Calculated properties

[r²SCAN+rVV10 with HSE06 band edges] Ge(111) with a TlSe(100) overlayer: valence band offset Ev(TlSe) − Ev(Ge) = -0.437 eV, conduction band offset Ec(TlSe) − Ec(Ge) = -0.585 eV
[r²SCAN+rVV10] monolayer AlOCl stacked on monolayer In2Se3-tet: binding energy per unit area = 10.4 meV Å⁻², interlayer separation = 3.44 Å, interface dipole potential step = -0.0834 eV
[r²SCAN+rVV10] hexagonal Co(10-11)/Si2N2O(010) interface (remark: this method failed a lab check: work of separation): work of separation per unit area = 2.46 J/m²
[r²SCAN+rVV10 with HSE06 band edges] I4/mcm SrS2(100) on I-42d CuGaS2(101): valence band offset Ev(SrS2) − Ev(CuGaS2) = 0.176 eV, conduction band offset Ec(SrS2) − Ec(CuGaS2) = 0.368 eV
[r²SCAN+rVV10 with HSE06 band edges] MoSSe monolayer (S side down) in contact with Sn(100) (remark: this method failed a lab check: a barrier's change between two contacts, against spectra): n-type Schottky barrier height = 0.367 eV, p-type Schottky barrier height = 1.58 eV
[r2SCAN] B2 HfCo (#221): compression modulus = 152 GPa
[a dielectric-dependent hybrid + spin-orbit coupling] β-Al0.75In0.5Ga0.75O3/β-(Al0.75Ga0.25)2O3 interface on a (010) β-Al0.5Ga1.5O3 substrate (remark: this method failed a lab check: barrier for holes): valence band offset Ev(β-Al0.75In0.5Ga0.75O3) − Ev(β-(Al0.75Ga0.25)2O3) = 0.222 eV
[r2SCAN] aluminium oxyfluoride (#59): formation enthalpy = -3.5 eV atom⁻¹
[r²SCAN+rVV10] I4/mmm NbPd3(001) on C2/c Bi2Se3O10(100): shortest interfacial contact distance = 1.94 Å, interfacial dipole energy = -1.29 eV
[r2SCAN] AlOs on an amorphous Al2O3 substrate (remark: a learned potential made the glass; this method failed a lab check: effective work function on HfO₂): Φm,eff = 3.98 eV
[r²SCAN+rVV10 with HSE06 band edges] Cu(111) on top of SiO2(100) (rutile structure): n-type Schottky barrier height = 2.42 eV [lab value: Cu on SiO2 (amorphous): Schottky barrier for electrons 3.8 eV (typical value)]
[r²SCAN+rVV10 with HSE06 band edges] bcc W(110)/cubic GaN(110) interface (remark: this method failed a lab check: a barrier's change between two metals on one substrate): n-type Schottky barrier height = 0.302 eV, p-type Schottky barrier height = 2.70 eV [lab value: W on GaN: Schottky barrier for electrons 0.68 eV (298 K, recessed anode on AlGaN/GaN diode, metal contacts GaN channel sidewall, I-V)]
[HSE06 + spin-orbit coupling] AlGaN (Al fraction 0.1875)/AlGaN (Al fraction 0.625) interface on a (0001) Al0.1875Ga0.8125N substrate (remark: this method failed a lab check: barrier for holes): valence band offset Ev(Al0.1875Ga0.8125N) − Ev(Al0.625Ga0.375N) = 0.263 eV
[a dielectric-dependent hybrid + spin-orbit coupling] KTa0.5Nb0.5O3/Y0.5Bi0.5Al0.25Sc0.75O3 on GdScO3(001) (remark: this method failed a lab check: barrier for electrons): conduction band offset Ec(Y0.5Bi0.5Al0.25Sc0.75O3) − Ec(KTa0.5Nb0.5O3) = 1.76 eV
[r²SCAN+rVV10] P4/nmm LaCuOSe(100) on Fm-3m GeTe(100), fit 2: work of separation per unit area = 0.666 J/m², shortest interfacial contact distance = 2.62 Å, interfacial dipole energy = -0.324 eV
[r²SCAN+rVV10 with HSE06 band edges] P63/mmc MoS2(0001) on P31c Si3N4(10-10): valence band offset Ev(MoS2) − Ev(Si3N4) = -0.0125 eV, conduction band offset Ec(MoS2) − Ec(Si3N4) = -4.71 eV